* ullmannite-type IrSbSe: r2SCAN meta-GGA (remark: signs depend on the cell's orientation) lattice-mediated part of the Pockels coefficient r41 0.06 pm/V
* AgScSnS4 in Imma, orthorhombic, valence-band holes: r²SCAN+SOC (remark: The undoped crystal's own electrons and holes change the coefficient by 10 μV/K or more up to 10¹⁹ per cm³ at 600 K and up to 10²⁰ at 900 K, and the second set's often at heavier doping and lower temperature too. Those values, of which some even have their sign reversed, hang on the gap, and on giving electrons and holes the same relaxation time. r2SCAN usually makes a gap too narrow. HSE06 gives these bands a gap of 0.92 eV) thermoelectric power (TEP) at 900 K with doping of 1e+18 per cubic centimetre -90 μV K⁻¹, thermoelectric power (TEP) at 900 K with doping of 1e+19 per cubic centimetre 65 μV K⁻¹, thermoelectric power (TEP) at 900 K with doping of 1e+20 per cubic centimetre 321 μV K⁻¹, thermoelectric power (TEP) at 900 K with doping of 1e+21 per cubic centimetre 159 μV K⁻¹